Calculated properties

r2SCAN+rVV10 run on BaSrI₄ [Imma, no. 74] finished: volume = 48.1 Å³/atom
HSE06 with spin-orbit coupling where it matters, over all directions run on LaNb₃O₉ [C2/m, no. 12], carriers: electrons finished: mean electron effective mass = 0.56 m_e
r2SCAN+rVV10, without spin-orbit coupling, averaged at 300 K, over all directions run on PrCuS2 [P21/c] finished: mean hole mass = 0.69 mₑ
r2SCAN run on Ba₃IrIn [P2₁/c, no. 14] finished: volume = 39.4 Å³/atom
the study of a defect in HSE06 (with r2SCAN+rVV10's lattice and size correction) run on CdZn₄Te₄Se [Imm2, no. 44], Rh_Zn defect finished: defect's donor level by HSE06, below the conduction-band bottom = 1.93 eV, defect's acceptor level by HSE06, above the valence-band top = 1.22 eV, defect's deepest level by HSE06, from the nearer band edge = 0.82 eV
r2SCAN run on Dy₂Cu₁₂Ga₅(112̄0) surface [R3̄m, no. 166] finished: adsorption energy of H by r2SCAN = -1.046 eV, adsorption energy of CO by r2SCAN = -2.10 eV, adsorption energy of H less that of CO by r2SCAN = 1.06 eV
r2SCAN run on Pr₃Pd₄Ge₄(121) surface [Immm, no. 71] (remark: on (121), O next to Pr, H to Ge and Pr) finished: barrier to splitting adsorbed H2O in r2SCAN = 0.55 eV, transition-state energy for splitting H2O in r2SCAN = -0.303 eV
r2SCAN run on Sc₃Si(001) surface [P4₂/n, no. 86] finished: surface energy = 1.41 J/m2
r2SCAN+rVV10 run on Ca₂GaSe₄ [P2₁/c, no. 14] finished: shear modulus = 15 GPa, Young's modulus = 38 GPa
r2SCAN run on Bi2Nb3S6 [P63/mcm] finished: computed band gap = 0.00 eV
RPBE run on NbW₄ [I4/m, no. 87], slab: large (remark: +0.95 eV on another face) finished: adsorption energy of C by RPBE = 0.66 eV
r2SCAN run on ErCu₄P₂ [P4₂/mnm, no. 136] finished: bulk modulus = 136 GPa
the study of a defect (r2SCAN, against HSE06's band edges) run on Ag₂AlBS₄ [I4̄, no. 82], Clᵢ defect finished: defect's formation energy in mid-gap, under the growth that favours it = 2.52 eV, interstitial's formation energy in mid-gap, from its element = 1.20 eV
r2SCAN run on BaCu₂Sb₂(112) surface [P4/nmm, no. 129] finished: work function = 3.79 eV
HSE06 run on Mg₃In₂Se₆ [R3, no. 146] finished: computed band gap = 2.00 eV
r2SCAN run on HfZr₇ [P6̄m2, no. 187] finished: formation energy = 0.01 eV/atom
r2SCAN run on LaIr₂In₇(105) surface [I4/mmm, no. 139] finished: work function = 3.86 eV
r2SCAN run on Hf₃ZrN₄ [P6₃/mmc, no. 194], Seᵢ defect (remark: with one N atom pushed out of its site) finished: volume that one added Se atom takes up = 27.2 Å³
r2SCAN run on MgZnSn₂O₆ [R3, no. 146] finished: formation energy = -2.02 eV/atom
r2SCAN+rVV10 run on Ag₂CdSnSe₃S [Pc, no. 7] finished: volume = 26.7 Å³/atom
the study of a defect (r2SCAN+rVV10, against HSE06's band edges) run on HgIn₄As₄Se [R3m, no. 160], Niᵢ defect finished: defect's formation energy in mid-gap, under the growth that favours it = 1.95 eV, interstitial's formation energy in mid-gap, from its element = 1.05 eV
r2SCAN run on PdCu₆ [R3̄m, no. 166] finished: density = 9.61 g/cm³, energy above competing phases = 44 meV/atom, cohesive energy = 3.94 eV/atom, states at Fermi level = 0.29 per eV per atom
G0W0 with the Wannier-Mott model (from r2SCAN) run on half-Heusler LiAlSi (remark: estimated for the indirect exciton, with the direct one at 2.42 eV, and with the binding by the Wannier-Mott model) finished: computed optical gap by G0W0 and the Bethe-Salpeter equation = 0.65 eV
r2SCAN+rVV10 run on Sc₄CS₂ [R3̄m, no. 166] finished: mean surface energy of the equilibrium shape = 1.12 J/m², flatness of the equilibrium shape = 1.035, elongation of the equilibrium shape = 1, sphericity of the equilibrium shape = 0.85, formation energy of a 5 nm particle = -1.314 eV per atom